Si–N bond cleavage by F⁻ in the silicon nitride cluster model Si(OH)3-NH2 in aqueous solution, microsolvated by 2 extra waters, 1 mol/L etchant, associative route by LC-ωPBE-D3(BJ)/SMD//B3LYP-D4 (remark: this method missed its lab check) → Gibbs energy of the reactant complex relative to the separated reactants (25 °C) 8.3 kJ/mol, Gibbs energy of the first transition state relative to the separated reactants (Si-F forms, 25 °C) 41.6 kJ/mol, Gibbs energy of the first intermediate relative to the separated reactants (adduct, 25 °C) 24.5 kJ/mol, Gibbs energy of the second transition state relative to the separated reactants (H transfer, 25 °C) 37.3 kJ/mol, Gibbs energy of the second intermediate relative to the separated reactants (adduct, 25 °C) 25.5 kJ/mol, Gibbs energy of the third intermediate relative to the separated reactants (adduct, 25 °C) 11.4 kJ/mol
HF-induced Si–O scission of Si(NH2)2(OH)-OSiH3 (SiON cluster model) in water, microsolvated by 3 extra waters, 1 mol/L etchant, associative route by DLPNO-CCSD(T)/CBS//B3LYP-D4 plus ωB97M-V/SMD solvation (remark: this method missed its lab check) → Gibbs energy of the reactant complex relative to the separated reactants (25 °C) 3.5 kJ/mol, Gibbs energy of the first transition state relative to the separated reactants (Si-O forms, 25 °C) 33.8 kJ/mol, Gibbs energy of the first intermediate relative to the separated reactants (adduct, 25 °C) 5.1 kJ/mol, Gibbs energy of the second transition state relative to the separated reactants (2 H transfers, 25 °C) 22.9 kJ/mol, Gibbs energy of the second intermediate relative to the separated reactants (adduct, 25 °C) -1.2 kJ/mol, Gibbs energy of the third transition state relative to the separated reactants (3 H transfers, 25 °C) 24.3 kJ/mol
reaction of SiH2(NH2)-NHSiH3 (H-rich nitride or polysilazane model cluster) with OH⁻ in water to break the Si–N bond, microsolvated by 3 extra waters, 1 mol/L etchant, associative route by DLPNO-CCSD(T)/CBS//B3LYP-D4 plus ωB97M-V/SMD solvation (remark: this method missed its lab check) → Gibbs energy of the reactant complex relative to the separated reactants (25 °C) 34.9 kJ/mol, Gibbs energy of the first transition state relative to the separated reactants (Si-O forms and H transfer, 25 °C) 56.3 kJ/mol, Gibbs energy of the intermediate relative to the separated reactants (adduct, 25 °C) 12.4 kJ/mol, Gibbs energy of the second transition state relative to the separated reactants (Si-N breaks and 2 H transfers, 25 °C) 50.8 kJ/mol, Gibbs energy of the product complex relative to the separated reactants (25 °C) -28.2 kJ/mol
water attack on a Si(OH)3-CH2SiH3 cluster representing SiC or SiCO with Si–C bond rupture in aqueous medium, no further explicit waters, etchant at 1 mol/L, direct path with no adduct by DLPNO-CCSD(T)/CBS//B3LYP-D4 plus ωB97M-V/SMD solvation (remark: this method missed its lab check) → Gibbs energy of the reactant complex relative to the separated reactants (25 °C) 9.7 kJ/mol, Gibbs energy of the transition state relative to the separated reactants (Si-O forms, Si-C breaks and H transfer, 25 °C) 214.3 kJ/mol, Gibbs energy of the product complex relative to the separated reactants (25 °C) -65.9 kJ/mol
aqueous cleavage of the Si-N bond of SiCl(OH)2-NHSiH3 (a cluster model of nitride with leftover Cl) by acid hydrolysis with H3O⁺, microsolvated by 3 extra waters, 1 mol/L etchant, associative route by LC-ωPBE-D3(BJ)/SMD//B3LYP-D4 (remark: this method missed its lab check) → Gibbs energy of the reactant complex relative to the separated reactants (25 °C) 35.7 kJ/mol, Gibbs energy of the first transition state relative to the separated reactants (Si-O forms, 25 °C) 57.4 kJ/mol, Gibbs energy of the first intermediate relative to the separated reactants (adduct, 25 °C) 34.1 kJ/mol, Gibbs energy of the second transition state relative to the separated reactants (H transfer, 25 °C) 36.5 kJ/mol, Gibbs energy of the second intermediate relative to the separated reactants (adduct, 25 °C) 12.1 kJ/mol, Gibbs energy of the third transition state relative to the separated reactants (Si-N breaks, 25 °C) 44.2 kJ/mol
aqueous cleavage of the Zn-O bond of Zn(OH)(H2O)2-OZn(OH)(H2O)2 (a cluster model of an oxide of In, Ga, Zn or Sn, such as IGZO or ITO) by Cl⁻, extra explicit waters: 3, etchant: 1 M, path: new group binds to the metal first by r²SCAN-D4/SMD//B3LYP-D4 (remark: this method missed its lab check; includes the metal's uptake of water; the metal may hold too few waters; forms with a further bridge, which can be much lower, were left out) → Gibbs energy of the reactant complex relative to the separated reactants (25 °C) -13.8 kJ/mol, Gibbs energy of the first transition state relative to the separated reactants (Zn-Cl forms, 25 °C) 0.0 kJ/mol, Gibbs energy of the intermediate relative to the separated reactants (with the bond whole and a new group other than water on the metal, 25 °C) -38.0 kJ/mol, Gibbs energy of the second transition state relative to the separated reactants (Zn-O breaks and H transfer, 25 °C) -3.8 kJ/mol, Gibbs energy of the product complex relative to the separated reactants (25 °C) -31.7 kJ/mol
OH⁻ attack on a Ga(OH)2(H2O)-AsH2 cluster representing GaAs with Ga–As bond rupture in aqueous medium, 1 M etchant, +2 explicit H2O, hydrolytic cleavage by ωB97M-V/C-PCM//B3LYP-D4 (remark: this method missed its lab check; includes the metal's uptake of water; the metal may hold too few waters) → Gibbs energy of the reactant complex relative to the separated reactants (25 °C) -82.9 kJ/mol, Gibbs energy of the first transition state relative to the separated reactants (Ga-O forms and Ga-As breaks, 25 °C) 4.7 kJ/mol, Gibbs energy of the intermediate relative to the separated reactants (with the bond broken and no new group other than water on the metal, 25 °C) -10.6 kJ/mol, Gibbs energy of the second transition state relative to the separated reactants (H transfer, 25 °C) -9.0 kJ/mol, Gibbs energy of the product complex relative to the separated reactants (25 °C) -61.9 kJ/mol
water-induced Si–O bond rupture in the HSQ model compound SiH3–OSiH3 in aqueous media, extra explicit H2O: 3, medium: pure water, mechanism: associative by r²SCAN-D4/SMD//B3LYP-D4 (remark: this method missed its lab check) → Gibbs energy of the reactant complex relative to the separated reactants (25 °C) 23.4 kJ/mol, Gibbs energy of the intermediate relative to the separated reactants (adduct, 25 °C) 73.2 kJ/mol, Gibbs energy of the product complex relative to the separated reactants (25 °C) 23.8 kJ/mol
the aqueous cleavage of the Si-N bond of SiH3-NHSiH3 (a cluster model of hydrogen-rich nitride or polysilazane) by F⁻, 3 further explicit waters, etchant at 1 mol/L, associative path by LC-ωPBE-D3(BJ)/SMD//B3LYP-D4 (remark: this method missed its lab check) → Gibbs energy of the reactant complex relative to the separated reactants (25 °C) 24.4 kJ/mol, Gibbs energy of the first transition state relative to the separated reactants (Si-F forms, 25 °C) 50.0 kJ/mol, Gibbs energy of the first intermediate relative to the separated reactants (adduct, 25 °C) 45.1 kJ/mol, Gibbs energy of the second transition state relative to the separated reactants (H transfer, 25 °C) 66.8 kJ/mol, Gibbs energy of the second intermediate relative to the separated reactants (adduct, 25 °C) 54.7 kJ/mol, Gibbs energy of the product complex relative to the separated reactants (25 °C) 20.0 kJ/mol
the aqueous cleavage of the Si-N bond of Si(NH2)2(OH)-N(SiH3)2 (a cluster model of silicon nitride) by H3PO4, 3 further explicit waters, etchant at 1 mol/L, associative path by LC-ωPBE-D3(BJ)/SMD//B3LYP-D4 (remark: this method missed its lab check) → Gibbs energy of the reactant complex relative to the separated reactants (25 °C) -6.1 kJ/mol, Gibbs energy of the first transition state relative to the separated reactants (Si-O forms, 25 °C) -1.2 kJ/mol, Gibbs energy of the first intermediate relative to the separated reactants (adduct, 25 °C) -29.7 kJ/mol, Gibbs energy of the second transition state relative to the separated reactants (H transfer, 25 °C) -3.1 kJ/mol, Gibbs energy of the second intermediate relative to the separated reactants (adduct, 25 °C) -21.1 kJ/mol, Gibbs energy of the third transition state relative to the separated reactants (Si-N breaks, 25 °C) -11.9 kJ/mol
gallium silicate model compound Si(OH)3-OGa(OH)2(H2O) undergoing Si–O cleavage by OH⁻ in aqueous medium, microsolvated by 3 extra waters, 1 mol/L etchant, associative route by LC-ωPBE-D3(BJ)/SMD//B3LYP-D4 (remark: this method missed its lab check; includes the metal's uptake of water; the metal may hold too few waters; forms with a further bridge, which can be much lower, were left out) → Gibbs energy of the reactant complex relative to the separated reactants (25 °C) -63.1 kJ/mol, Gibbs energy of the first transition state relative to the separated reactants (Si-O forms and 2 H transfers, 25 °C) 36.1 kJ/mol, Gibbs energy of the intermediate relative to the separated reactants (adduct, 25 °C) -15.5 kJ/mol, Gibbs energy of the second transition state relative to the separated reactants (Si-O breaks, 25 °C) -4.0 kJ/mol, Gibbs energy of the product complex relative to the separated reactants (25 °C) -50.3 kJ/mol
aqueous H3PO4 etch step on SiN_x (cage cluster Si4(NH)6, Si-N bond broken at corner Si(OH)-NH, other corners H-passivated), microsolvated by 3 extra waters, 1 mol/L etchant, associative route by ωB97M-V/C-PCM//B3LYP-D4 (remark: this method missed its lab check) → Gibbs energy of the reactant complex relative to the separated reactants (25 °C) -13.5 kJ/mol, Gibbs energy of the first transition state relative to the separated reactants (Si-O forms, 25 °C) -0.3 kJ/mol, Gibbs energy of the intermediate relative to the separated reactants (adduct, 25 °C) -22.2 kJ/mol, Gibbs energy of the second transition state relative to the separated reactants (Si-N breaks, 25 °C) -16.5 kJ/mol, Gibbs energy of the product complex relative to the separated reactants (25 °C) -119.5 kJ/mol
aqueous cleavage of the Si-O bond of Si(C2H5)(OH)2-OSiH3 (a cluster model of a low-k film or a silane's monolayer) by HF, microsolvated by 3 extra waters, 1 mol/L etchant, associative route by ωB97M-V/SMD//B3LYP-D4 (remark: this method missed its lab check) → Gibbs energy of the reactant complex relative to the separated reactants (25 °C) 22.1 kJ/mol, Gibbs energy of the first intermediate relative to the separated reactants (adduct, 25 °C) 70.1 kJ/mol, Gibbs energy of the second intermediate relative to the separated reactants (adduct, 25 °C) 46.5 kJ/mol, Gibbs energy of the product complex relative to the separated reactants (25 °C) 12.5 kJ/mol
the aqueous oxidation of the Ge-Si bond of Ge(SiH3)F2-SiH3 (a cluster model of SiGe) by peracetic acid, 3 further explicit waters, etchant at 1 mol/L, multistep oxidation by PBE0-D3(BJ)/SMD//B3LYP-D4 (remark: this method missed its lab check) → Gibbs energy of the reactant complex relative to the separated reactants (25 °C) 23.4 kJ/mol, Gibbs energy of the first transition state relative to the separated reactants (Si-O forms and H transfer, 25 °C) 47.4 kJ/mol, Gibbs energy of the first intermediate relative to the separated reactants (with the bond whole, 25 °C) 37.3 kJ/mol, Gibbs energy of the second intermediate relative to the separated reactants (with the bond broken and nothing in its place, 25 °C) 41.2 kJ/mol, Gibbs energy of the third transition state relative to the separated reactants (Ge-O forms, O-O breaks and H transfer, 25 °C) 62.4 kJ/mol, Gibbs energy of the product complex relative to the separated reactants (25 °C) -410.6 kJ/mol
silicon–hydrogen bond hydrolysis by liquid water for silicon modeled as a Si(SiH3)(OH)2-H cluster, extra explicit H2O: 3, medium: pure water, mechanism: associative by PBE0-D3(BJ)/SMD//B3LYP-D4 (remark: this method missed its lab check) → Gibbs energy of the reactant complex relative to the separated reactants (25 °C) 4.5 kJ/mol, Gibbs energy of the intermediate relative to the separated reactants (adduct, 25 °C) 83.2 kJ/mol, Gibbs energy of the second transition state relative to the separated reactants (Si-H breaks and H transfer, 25 °C) 83.3 kJ/mol, Gibbs energy of the product complex relative to the separated reactants (25 °C) -67.6 kJ/mol
water-induced Si–O bond rupture facilitated by aqueous HF in the organosilicate low-k model compound Si(CH3)3-OSiH3, 3 additional explicit water molecules, 1 M etchant, direct pathway without adduct formation by LC-ωPBE-D3(BJ)/SMD//B3LYP-D4 (remark: this method missed its lab check) → Gibbs energy of the reactant complex relative to the separated reactants (25 °C) 25.8 kJ/mol, Gibbs energy of the transition state relative to the separated reactants (Si-O forms, Si-O breaks and 5 H transfers, 25 °C) 109.7 kJ/mol, Gibbs energy of the product complex relative to the separated reactants (25 °C) 42.3 kJ/mol